First-principles data

trigonal La3N2S (P-3m1, trigonal) / optB88-vdW / DOS near EF (about ±0.2 eV): 0.212 states/eV per atom
Mn3Zr3Ge2Si, (10-10) surface slab, ~11 Å thick, indexed on the ordered crystal's axes, outermost Ge replaced by Sn / HSE06 hybrid DFT / DOS near EF (about ±0.2 eV): 0.392 states/eV per atom / electron spin polarization in an energy window around EF: -13.34 % / maximum atom-resolved spin moment: 3.678 μB
trigonal Al6Cu2CoRu(11-20) surface (P3m1, trigonal), film 6.1 angstroms in thickness / r2SCAN meta-GGA / DOS near EF (about ±0.2 eV): 0.534 states/eV per atom
CrRh2 (P63/mmc) / SCAN+rVV10 / DOS near EF (about ±0.2 eV): 0.733 states/eV per atom
AlGaZn2La, (100) surface slab, ~10 Å thick ({100} of the parent tetragonal lattice) / DFT (PBEsol) / DOS near EF (about ±0.2 eV): 0.582 states/eV per atom
monoclinic SnTe5(100) surface (P2/m, monoclinic), film 21.9 angstroms in thickness / HSE06 hybrid DFT / DOS near EF (about ±0.2 eV): 0.511 states/eV per atom
tetragonal PdRhTi4 (P4/mmm, tetragonal) / HSE06 hybrid DFT / DOS near EF (about ±0.2 eV): 0.459 states/eV per atom
monoclinic Ni6CoFe3(010) surface (P21/m, monoclinic), film 4.0 angstroms in thickness / DFT (PBEsol) / DOS near EF (about ±0.2 eV): 1.070 states/eV per atom / electron spin polarization in an energy window around EF: -67.38 % / maximum atom-resolved spin moment: 2.847 μB
orthorhombic Zn2Ba(110) surface (Imma, orthorhombic), film 4.2 angstroms in thickness / r2SCAN meta-GGA / DOS near EF (about ±0.2 eV): 0.504 states/eV per atom
tetragonal Ga4Co3Mn(110) surface (P4/mmm, tetragonal), film 5.9 angstroms in thickness / DFT (PBEsol) / DOS near EF (about ±0.2 eV): 0.881 states/eV per atom / maximum atom-resolved spin moment: 3.211 μB
tetragonal Al3ZnNi4 (P4/mmm, tetragonal) / HSE12 / DOS near EF (about ±0.2 eV): 0.280 states/eV per atom
In3Ga2Te5 (C2/m) / DFT (PBEsol) / DOS near EF (about ±0.2 eV): 0.410 states/eV per atom
tetragonal Sn2IrRhCa (P4/nmm, tetragonal) / DFT-LDA / DOS near EF (about ±0.2 eV): 0.525 states/eV per atom
tetragonal ZnRhSr (P4/nmm, tetragonal) / HSE03 / DOS near EF (about ±0.2 eV): 0.368 states/eV per atom
hexagonal Co6TaSi6(10-11) surface (P6/mmm, hexagonal), film 3.6 angstroms in thickness / HISS / DOS near EF (about ±0.2 eV): 0.220 states/eV per atom
Ta6Nb (R-3), (10-10) surface, 10.6 Å film / HSE06 hybrid DFT / DOS near EF (about ±0.2 eV): 0.923 states/eV per atom
monoclinic MnTaTe2 (P21/c, monoclinic), 2D form, layer count 1 / rVV10 / DOS near EF (about ±0.2 eV): 0.689 states/eV per atom / electron spin polarization in an energy window around EF: 21.06 % / maximum atom-resolved spin moment: 0.633 μB
Zr4Zn2S (C2/m), (100) surface, 4.4 Å film / HSE06 hybrid DFT / DOS near EF (about ±0.2 eV): 0.717 states/eV per atom
orthorhombic Zr2HfN(010) surface (Immm, orthorhombic), film 8.8 angstroms in thickness / v2-sregTM / DOS near EF (about ±0.2 eV): 0.767 states/eV per atom
tetragonal SnGaCu2La(100) surface (P4/nmm, tetragonal), film 6.6 angstroms in thickness / DFT (PBEsol) / DOS near EF (about ±0.2 eV): 0.877 states/eV per atom
CrAg2O2, (10-10) surface slab, thickness ≈ 10 Å, Au substituted for the outermost Ag / HSE06 hybrid DFT / DOS near EF (about ±0.2 eV): 0.128 states/eV per atom / electron spin polarization in an energy window around EF: 37.96 % / maximum atom-resolved spin moment: 2.558 μB
tetragonal GaAu3Mg4(110) surface (P4/mmm, tetragonal), film 11.6 angstroms in thickness / OFR2 / DOS near EF (about ±0.2 eV): 0.351 states/eV per atom
hexagonal Cu2Ti(10-10) surface (P63/mmc, hexagonal), film 12.5 angstroms in thickness / HSE06 hybrid DFT / DOS near EF (about ±0.2 eV): 0.393 states/eV per atom / electron spin polarization in an energy window around EF: -7.42 % / maximum atom-resolved spin moment: 1.539 μB
hexagonal CoRu4Mo(11-20) surface (P-6m2, hexagonal), film 4.0 angstroms in thickness / HSE06 hybrid DFT / DOS near EF (about ±0.2 eV): 0.444 states/eV per atom / electron spin polarization in an energy window around EF: 12.51 % / maximum atom-resolved spin moment: 2.258 μB
Pt3Au2Cu4 (C2/m) / rev-vdW-DF2 / DOS near EF (about ±0.2 eV): 0.432 states/eV per atom
orthorhombic NiPt3La3(100) surface (Imm2, orthorhombic), film 8.1 angstroms in thickness / r2SCAN meta-GGA / DOS near EF (about ±0.2 eV): 0.620 states/eV per atom
tetragonal NbRbCs2OF5(100) surface (I4mm, tetragonal), film 6.6 angstroms in thickness / DFT (PBEsol) (remark: doubtful: the average over energy may be far from the value at the Fermi level itself, and can even change the other way) / DOS near EF (about ±0.2 eV): 0.731 states/eV per atom
cubic BiInAg(110) surface (F-43m, cubic), film 4.8 angstroms in thickness / r2SCAN meta-GGA (remark: doubtful) / DOS near EF (about ±0.2 eV): 0.558 states/eV per atom
monoclinic In2Pt2Sr(010) surface (C2/m, monoclinic), film 8.8 angstroms in thickness / r2SCAN meta-GGA / DOS near EF (about ±0.2 eV): 0.513 states/eV per atom
orthorhombic Fe2C (diiron carbide) (Pbcm, orthorhombic), (010) surface plane, film 9.7 angstroms in thickness / DFT (PBEsol) / DOS near EF (about ±0.2 eV): 0.874 states/eV per atom / electron spin polarization in an energy window around EF: -31.98 % / maximum atom-resolved spin moment: 2.500 μB
CaSc4Pd5, (110) film, about 9 Å thick (on the ordered crystal's own axes) / mBEEF / DOS near EF (about ±0.2 eV): 0.588 states/eV per atom
trigonal Al6CuPt3(11-20) surface (P3m1, trigonal), film 8.4 angstroms in thickness / DFT (PBEsol) (remark: doubtful) / DOS near EF (about ±0.2 eV): 0.380 states/eV per atom